First-principles data

ScTe4 (space group P4/mcc) by PBEsol -> V/N 30.2 Å^3/atom
Ti2SnN (space group P6_3/mmc) by PBEsol -> computed bandgap energy 0.00 eV
L12 PdCu3 (space group Pm-3m), chromium substitutional on palladium (Cr_Pd), 1 of 8 replaced by SCAN+rVV10 -> electronic DOS in a window of about ±0.4 eV centered on the Fermi energy 0.371 states/eV per atom, spin polarization near EF 5.68 %, net spin magnetization integrated over the cell 4.634 μB, maximum site-projected spin moment 3.723 μB
Pd3Ni (space group P4/mmm) by PBEsol -> electronic DOS in a window of about ±0.4 eV centered on the Fermi energy 1.455 states/eV per atom, spin polarization near EF -37.57 %, maximum site-projected spin moment 0.915 μB
Nb2Mo (space group I4/mmm) by MS-B86bl -> electronic DOS in a window of about ±0.2 eV centered on the Fermi energy 0.903 states/eV per atom, average vF 5.284 10⁵ m/s
VTa2NbC4 (space group R3m) by PBEsol -> bulk modulus B0 329 GPa
ordered PbSe0.375Te0.625 (space group Pmm2), neutral lead-site vacancy (V_Pb) (site 2 of 6), relative to the pure elements, supercell of 32 atoms by MS0 (remark: doubtful: it includes the strain energy of another functional's geometry) -> formation enthalpy 1.97 eV
ordered Ga0.2Al0.8N (space group I-4), (100) surface plane, slab thickness = 7.0 Å by LDA -> electron affinity χ 5.43 eV